Q: What does B2GP-PLYP-D3(BJ)//ωB97X-D3(BJ) give for the gas-phase dissociative electron attachment e⁻ + Se(iPr) → Se⁻ + iPr (remark: not checked against measurements)?
A: The 0 K thermochemical threshold energy is 0.57 eV.